First-principles data

With r²SCAN, we obtain for In2TiO5 (Cmcm) (at 300 K) a median mean free path of heat-carrying phonons of 50 nm, a median vg of heat-carrying phonons of 3.2 km s⁻¹ and a median lifetime of heat-carrying phonons of 11 ps. Calculations on antiperovskite Dy3AlC with r²SCAN+SOC (remark: The undoped crystal's own electrons and holes change the coefficient by 10 μV/K or more up to 10²⁰ per cm³ at 300 K, up to 10²¹ at 600 K and up to 10²¹ at 900 K, and the second set's often at heavier doping and lower temperature too. Those values, of which some even have their sign reversed, hang on the overlap, and on giving electrons and holes the same relaxation time. r2SCAN can close a real gap. In the DFT code and without spin-orbit coupling, HSE06 gives these bands no gap) yield an undoped thermopower S at 300 K with relaxation time inversely proportional to the DOS of -16 μV K⁻¹, an undoped thermopower S at 600 K with relaxation time inversely proportional to the DOS of -25 μV K⁻¹ and an undoped thermopower S at 900 K with relaxation time inversely proportional to the DOS of -45 μV K⁻¹.